DFT results

According to LAK on r2SCAN geometries, an O atom (bonded to 3 Ga; 2.70 Å from the defect) at an O vacancy holding one H (charge +1; as H on metal; the missing O was bonded to 3 Ga; nearest metals Ga at 1.8 Å, Ga at 1.8 Å, Ga at 2.2 Å, Ga at 3.5 Å and Ga at 3.9 Å) in amorphous InGaO_x (In/Ga = 1/5) (remark: such values missed their lab check; a learned potential made the glass) has a ¹⁷O C_Q of 4.66 MHz.

According to DD-r2SCAN, a Ga antisite on the N site in wurtzite gallium nitride (total magnetization (μB): 1 for q = -1, 0 for q = -2) has a ΔQ in the one-dimensional configuration coordinate diagram (-1/-2) of 1.78 amu^½ Å and a peak atomic displacement for the -1/-2 charge-state pair of 0.09 Å.

According to rev-vdW-DF2, RuO(OH)* → RuO* + OH* on Ru(10-11) has a breaking Ru-O bond distance at the TS of 2.70 Å, a magnitude of the imaginary frequency at the transition state in the rigid-slab approximation of 164 cm⁻¹, a net QTAIM charge on the adsorbate in the transition state of -1.00 e and a zero-point energy correction to the forward activation energy of -0.04 eV.

At the HSE06 level, N on O's site in amorphous InGaZnO4 (cooled at 3 K/ps) (at an O site originally bonded to In at 2.06 Å, In at 2.09 Å, In at 2.10 Å) (remark: a learned potential made the glass; not checked against measurements, and a related check on crystals missed; one site in one model) shows a trap level Et − Ev (+/-) of 1.84 eV.

At the rev-vdW-DF2 level, SiFCH3 adsorbed on Si-terminated tetragonal MoSi2(112) shows a q_Bader(ads) of 0.12 e, an adsorption-induced work function change at a coverage of one adsorbate per 1.24 nm² of 0.01 eV and a highest harmonic wavenumber of the adsorbate of 3020 cm⁻¹.

At the HSE06 level, Cu substituting for Si in sinoite (disilicon dinitride oxide) (using elemental reference phases for the atomic chemical potentials) (remark: not checked against measurements) shows a defect formation energy at the valence band maximum (q = -3) of 18.76 eV.

At the BEEF-vdW on rescaled rev-vdW-DF2 geometries level, C in place of one Ta atom 4.0 Å below the Al-terminated Al3Ta(110) surface (C relaxes off the site) (remark: the same calculation in rev-vdW-DF2 missed its lab check on pure metals) shows a C-on-Ta formation energy E_form (chemical potentials: gas-phase CH4 − 2 H2 for C, elemental solid for Ta) of 4.62 eV.

According to one-shot HSE06 on r2SCAN+rVV10 orbitals and geometries, a Pca2_1 Hf0.5Zr0.5O2 (111) slab in vacuum (5 cation layers) (polar axis along c, alternating Hf and Zr planes, 4 H2O adsorbed on each surface and 1 H⁺ transferred from the positive to the negative surface per 45 Å² cell) (remark: not checked against measurements) has a surface energy (mean of both faces, relative to the crystal and free H2O at 0 K) of -0.17 J m-2, an energy with respect to the bulk monoclinic (P21/c) phase and isolated H2O at 0 K of 19.1 meV per cation, a polymorph energy of the bulk from which the slab was cut, measured from the monoclinic (P21/c) bulk of 66.1 meV per cation and a reaction energy per cell of the bare film taking up H2O (negative when exothermic) of -8.279 eV.

According to ωB97M-V/SMD//B3LYP-D4 with 12 explicit outer waters and a learned potential's vibrations, the aqueous conversion of [Zr(H3SiO4)(OH)(H2O)6]²⁺ (dodecahedral, singlet, ligand bound by 1 O, protonated at O ×3) to [Zr(H3SiO4)(OH)(H2O)5]²⁺ (pentagonal bipyramidal, singlet, ligand bound by 1 O, protonated at O ×3) (balanced by liquid water; ligand, in any protonation state: silicate) (remark: not checked against measurements; unsure by about 10 kJ/mol) has a standard Gibbs free energy change at 25 °C of 17.0 kJ mol⁻¹.

At the HSE06 ΔSCF on r2SCAN+rVV10 geometries level, a surface Ga atom (bonded to 3 As, and to Cl of the adsorbate; 0.3 Å below the adsorbate-free surface's top heavy atom) beside the adsorbed product of the step MoO2Cl2 → MoO2Cl* + Cl* on bare GaAs(110) (coverage 0.74 per nm²) (remark: its lab check passed, but had no case like this; the product may have lower forms) shows a Ga 2p3/2 chemical shift referenced to the substrate's own Ga 2p3/2 line of 0.27 eV.

According to ωB97M-V/C-PCM//B3LYP-D4, the aqueous oxidation of the Si-H bond of Si(SiH3)2(OH)-H (a cluster model of silicon) by peracetic acid (3 further explicit waters, etchant at 1 mol/L, multistep oxidation) (remark: this method missed its lab check; the change with temperature is unreliable) has a log10 of the reaction rate per bond in 1/s from the Eyring equation at 80 °C with 1 M etchant of -4.3.

At the PBEsol + Landauer transport level, the interface between hcp Ti(0001) and bcc W(110) (layers bottom-up, 14:15 surface cells, max. strain 1%, close-packed directions parallel) (remark: the same calculation in r2SCAN missed its lab check; an idealized interface; may not be converged; its magnetic state is unsure) shows a specific resistance of 2.72 fΩ m², an average reflection probability R for electrons incident from the lower Ti side of 64.8 %, an average electron reflection coefficient, incident from the top W of 71.8 % and a Landauer conductance per unit cross-sectional area of 0.2509 ×10¹⁵ S/m².

According to r2SCAN+rVV10//rev-vdW-DF2, the reaction RhH(PF3)4* + H* → Rh(PF3)4* + H2* on the Al/Rh-terminated RhAl(110) surface (remark: the same calculation in rev-vdW-DF2 missed its lab check; the barrier may be too low, as DFT didn't follow the whole path) has an activation energy relative to the separately adsorbed reactants of 0.83 eV.

At the PBEsol (partly with r2SCAN force constants) + T-matrix and Boltzmann transport level, Fe on Hf's site in monoclinic HfO2 (P21/c) (charge -1, 5 unpaired electrons, no free-carrier scattering, averaged over directions) (remark: the same calculation in r2SCAN missed its lab check on dopants that give free carriers; the defect's scattering is probably a little low; leaves out scattering by the defect's spin or reorientation; the host's anharmonic force constants fit less well than usual) shows a threshold defect concentration (10% decrease in lattice thermal conductivity κ_lat, 300 K) of 8.8e+19 per cm³.

At the ωB97M(2)//PBE0-D3(BJ) level, the gas-phase reaction SnMe(NMe2)3 + H2O → SnMe(NMe2)2(OH) + HNMe2 (remark: not checked against measurements) shows an enthalpy of reaction at 298 K of -27.9 kJ mol⁻¹.

According to RPBE, the bcc Mo(110) / 7.5 Cl atoms per nm² / CsCl-type NiAl(110) junction (listed from the bottom up, matched at 9:6 surface cells, strained by up to 2.5%, each crystal's close-packed rows turned from the last one's by 16°) (remark: the same calculation in r2SCAN missed its lab check; an idealized interface; a small or negative work is unsure) has a work of separation at the weakest cut of -0.10 J m-2.

At the r2SCAN level, wurtzite GaN with B on 4.17% of the cation sites ((0001) film at -1% biaxial strain, one quasi-random Ga46B2N48 cell, uniform polarization reversal through the layered hexagonal structure) (remark: not checked against measurements) shows a ferroelectric switching barrier of 566.7 meV per formula unit and an energy offset of the reversed-polarization state from the starting state, without dopant migration of 0.0 meV per formula unit.

At the ωB97M-V//r2SCAN+rVV10 level, the reaction Ru(EtCp)* + H2 → RuH(EtCp)* + H* (with that H on an atom that held the fragment) on methylated amorphous SiO2 (a model of SiOCH), with 2.8 Si-CH3 and 1.4 OH per nm², carrying the product of O-H* + Ru(EtCp)(dmpd) → O-Ru(EtCp)* + Hdmpd (in-plane cell area 1.45 nm²) (remark: not checked against measurements; one patch of a glass that a learned potential made; the precursor's own reaction is doubtful; the slab may have a lower form) shows an activation energy from the adsorbed state of 0.99 eV, a transition-state level, with the zero of energy at the separated reactants of 0.52 eV and a reaction energy from the separated reactants to the adsorbed products of 0.32 eV.

According to harmonic transition-state theory on RPBE//rev-vdW-DF2, *N(CH3)2 → *CH3NCH2 + *H on the Hf/N-terminated HfN(100) facet (remark: the program warned about an electronic state; the barrier may be too low, as DFT didn't follow the whole path) has a log10(kf/s⁻¹) at 200 °C of 2.2, a log10(kf/s⁻¹) at 300 °C of 3.9, a log10(kf/s⁻¹) at 400 °C of 5.1 and a log10 of the backward rate constant in site⁻¹ s⁻¹ at 300 °C and unit coverages of 4.4.

According to r2SCAN-D4/SMD//B3LYP-D4, the reaction H3PO4 + SiF(OH)2(NHSiH3) → SiH3(NH2) + SiF(OH)2(OP(O)(OH)2) in water (non-ionized species at 1 mol·L⁻¹ in pure water, solvent not modeled explicitly) (remark: checked against only a few measurements) has a Gibbs free energy of reaction at 25 °C of -24.4 kJ mol⁻¹.

According to r2SCAN+rVV10, the reaction Ni(acac)* + Cl* → NiCl(acac)(g) at the added Ni atom (originally bonded to 4 Cl) on NiCl2(10-14) with one added NiCl2 unit (1.44 nm² cell) (remark: not checked against measurements) has an E_des of the etch product of 1.95 eV.

According to HISS, interstitial O in amorphous Ga-Zn oxide (Ga:Zn = 1:1) (at a site where it rests at charge 0 as a peroxide ion, with O bonded to Ga at 1.94 Å, Zn at 2.05 Å, Zn at 2.06 Å, and O bonded to Zn at 1.95 Å, Zn at 2.33 Å, Zn at 2.41 Å) (remark: a learned potential made the glass; not checked against measurements, and a related check on crystals missed; a single hole may be bound too weakly; one site in one model) has a U_eff of -0.48 eV.

According to r2SCAN on r2SCAN+rVV10 geometries, the reaction Si-CH3 + H2S → Si-SH + CH4 of one molecule with one Si-CH3 bond in hydrogenated amorphous silicon carbon nitride (SiCN:H) with 39 at.% H (model composition Si36N22C28H54) (3-bond average, typical sites) (remark: the same calculation in r2SCAN+rVV10 missed its lab check on reaction energies; the glass is a bond-switching model) has an energy of reaction (referenced to the free gas and pristine glass, with the byproduct desorbed to the gas phase, negative when favorable) of -0.80 eV.

At the PBEsol level, polar orthorhombic (Pca21) HfO2 with Sn on 6.25% of the cation sites and uncompensated vacancies on 3.12% of the O sites (stress-free, one quasi-random Hf30Sn2O62 cell, uniform polarization reversal with the polar and spacer layers swapping roles) (remark: the same calculation in r2SCAN+rVV10 missed its lab check; another path to the same state is lower; real films switch at far lower fields) shows an ideal coercive field from the steepest point of the switching energy profile, forward of 14.5 MV/cm and a backward-switching intrinsic Ec, from the steepest gradient of the energy–polarization path of 9.3 MV/cm.